{"formula": "α-Al₂O₃", "sg": "R3̄c", "case": "substitutional gallium on the aluminum site, lowest-energy structure taken separately for each charge", "xc": "HSE", "remark": "the supercell may bias an open shell's anisotropy; not checked against measurements", "variation in defect formation energy with Fermi level at the top of the valence band, charge state +1, isotropic volume change of -1.5% [meV]": 110, "variation in defect formation energy with Fermi level at the top of the valence band, charge state +1, isotropic volume change of +1.5% [meV]": -108, "formation energy at -2% (001) biaxial strain relative to the unstrained crystal, charge state +1, Fermi level at the valence band maximum [meV]": 326, "formation energy at +2% (001) biaxial strain relative to the unstrained crystal, charge state +1, Fermi level at the valence band maximum [meV]": -124, "ΔE_form (-1% strain, uniaxial stress ∥ [100], q = +1, E_F at VBM, most stable orientation) [meV]": 56, "ΔE_form (+1% strain, uniaxial stress ∥ [100], q = +1, E_F at VBM, most stable orientation) [meV]": -28}
{"formula": "gaseous SeH(OSiMe3)", "xc": "PBE0-D3(BJ)", "interatomic distance between the central selenium atom and the hydrogen atom of the ligand [Å]": 1.475, "interatomic distance between the central selenium atom and the oxygen atom of the ligand [Å]": 1.792, "IAO partial charge of the central Se atom [e]": 0.28, "Bader charge of the central Se atom [e]": 0.59}
{"formula": "H-precovered Si(001)-(2×1), reaction site excepted, with one P atom as the nearest non-bonded top-layer neighbour of like type", "case": "reaction Cl* + H* → HCl(g) (recombinative desorption) at the two atoms of one dimer (Si-Cl and Si-H), no H bonded to P, surface unit cell of 2.36 nm²", "xc": "r²SCAN+rVV10", "remark": "a bare dimer is flat rather than buckled in some state", "ΔZPE of reaction (to separated products) [eV]": -0.08}
{"formula": "an O vacancy holding two H in amorphous In-Ga-Zn oxide (In:Ga:Zn = 3:1:2)", "case": "mean over sites", "xc": "HISS + transition-state theory with r²SCAN prefactors", "remark": "a learned potential made the glass; not checked against measurements; in r2SCAN it would probably ionise first at some sites; a larger cell would probably lower r2SCAN's barrier at some sites", "log10 k, k in s⁻¹, for the lowest-barrier conversion of two H on metals into one H on metal and one hydroxyl, charge state 0, 100 °C": -4.2, "log10 k, k in s⁻¹, for the lowest-barrier conversion of two H on metals into one H on metal and one hydroxyl, charge state 0, 250 °C": 0.7, "log10 k, k in s⁻¹, for the lowest-barrier conversion of two H on metals into one H on metal and one hydroxyl, charge state 0, 400 °C": 3.4}
{"formula": "gas-phase ion-pair formation e⁻ + MoO2Cl(NMe2) → MoO2Cl⁻ + NMe2⁺ + e⁻", "xc": "ωB97M-V//ωB97X-D3(BJ)", "remark": "not checked against measurements; a ground state's spin is unsure; the ion is taken intact, though it has a lower isomer", "thermochemical threshold E_th(0 K) [eV]": 9.79}
{"formula": "GaN:In (33.3 cat%), layered hexagonal structure with the layers fixed flat", "case": "relaxed lattice parameters and positions (zero stress), one Ga₃₂In₁₆N₄₈ SQS, no configurational averaging", "xc": "r²SCAN+rVV10", "mean net Bader charge of Ga [e]": 1.68, "mean net Bader charge of In [e]": 1.63, "mean net Bader charge of N [e]": -1.66}
{"formula": "gaseous CdCl", "case": "name: cadmium monochloride", "xc": "binary-encounter-Bethe (BEB) theory on Hartree-Fock orbitals with an ωB97M-V threshold", "remark": "not checked against measurements", "total electron ionization (EI) cross-section maximum [Å²]": 7.74, "electron energy at which the ionization cross section peaks [eV]": 70}
{"formula": "4H-SiC", "sg": "P6₃mc", "case": "hydrogen interstitial defect neighboring a hydrogen interstitial defect, spin magnetic moments of 1 and 0 μB in charge states -1 and -2, respectively", "xc": "HISS + one-dimensional multiphonon theory with HSE06 coupling", "remark": "one charge is never the lowest (negative U); the pair isn't bound at some charges; from an extrapolated curve; other routes probably dominate; such values missed their lab check badly, and real capture can be far faster", "direct MPE hole capture cross section at 300 K (initial charge -2) [cm²]": 5.9e-19}
{"formula": "a-Ta₂O₅ with an OH site density of 4.7 sites/nm²", "case": "reaction [C6H6N]* + MoCl5 → Cl* + [C6H6N]MoCl4 at a full inhibitor layer of aniline (bound by aniline + OH* → C6H6N* + H2O; 3.9 per nm²), less one molecule per cell,, 1.27 nm² surface unit cell, gas-phase pressure of 10 Pa", "xc": "transition-state theory on rev-vdW-DF2//r²SCAN+rVV10", "remark": "not checked against measurements; an unconfirmed saddle; one patch of a glass that a learned potential made; the slab has a lower form; with estimated vibrations", "lg of the reactive collision probability at the surface at 400 °C": -4.5}
{"formula": "polar orthorhombic (Pca21) Hf0.5Zr0.5O2 with La on 12.5% of the cation sites and Nb on 12.5% of the cation sites", "case": "stress-free, one quasi-random Hf12Zr12La4Nb4O64 cell, single domain, axis 1 the long one and 3 along the polarization as counted from fluorite", "xc": "GGA-PBEsol", "remark": "not checked against measurements; linear only in small strains", "e33 [C m⁻²]": -4.74, "e31 [C m⁻²]": -4.47, "e32 [C m⁻²]": -2.48, "e15 [C m⁻²]": -0.36, "e24 [C m⁻²]": 0.98}
{"formula": "W-on-Se substitutional defect in suspended monolayer 2H-WSe₂ subjected to 2% equibiaxial tension", "xc": "r²SCAN+rVV10", "remark": "not checked against measurements", "formation energy when neutral (from bcc W and solid Se) [eV]": 6.31, "E_form of the neutral defect, W-rich [eV]": 5.51, "E_form of the neutral defect, Se-rich [eV]": 7.89}
{"formula": "gas-phase reaction e + MoCl₂(NH₂) → MoCl(NH₂) + Cl⁺ + 2e", "xc": "ωB97M-V//ωB97X-D3(BJ)", "remark": "not checked against measurements", "thermochemical threshold E_th(0 K) [eV]": 17.20}
{"formula": "m-ZrO₂", "case": "substitutional chlorine on the oxygen site neighboring a hydrogen interstitial defect, lowest-energy structure taken separately for each charge", "xc": "HSE", "remark": "not checked against measurements", "lowest principal value of the elastic dipole tensor for q = +2, E_F = E_VBM (positive = expansive) [eV]": 2.5, "second-largest principal value of the elastic dipole tensor P_ij at q = +2 with the Fermi level at the valence band edge (positive sign for expansion) [eV]": 8.0, "largest principal elastic dipole component, q = +2, Fermi level referenced to and set at the VBM (positive sign for lattice dilation) [eV]": 22.4}
{"formula": "initially bare anatase TiO2(101), after replacing 5.2 O per nm² by 2 Br each", "case": "1.16 nm² cell", "xc": "r²SCAN+rVV10", "remark": "a rebuilt layer, which a real surface needn't reach", "number of broken back bonds per cell": 18}
{"formula": "N dopant at the O site of amorphous In-Zn-O with cation ratio In:Zn = 1:2", "case": "O site originally coordinated by three Zn at 1.92, 1.99 and 2.08 Å and one In at 2.10 Å", "xc": "HSE", "remark": "a learned potential made the glass; not checked against measurements, and a related check on crystals missed; a single hole may be bound too weakly; one site in one model", "effective correlation energy U [eV]": -1.13}
{"formula": "hydroxylated (101) face of α-cristobalite (SiO₂) bearing 4.9 Q³ silanols per nm²", "case": "etch step (*O)3HfF + H2O(g) → (*O)2HfF(OH)···*OH (H2O adding across the Hf-O back bond; Hf in place of the reacting Si atom), 1.63 nm² surface cell", "xc": "rev-vdW-DF2//r²SCAN+rVV10", "remark": "r2SCAN+rVV10 missed its lab check on barriers", "barrier height ΔE‡ above the adsorbed pre-reaction complex [eV]": 0.81, "ΔE_TS vs. isolated reactants [eV]": -0.21, "activation energy of the reverse reaction [eV]": 0.09}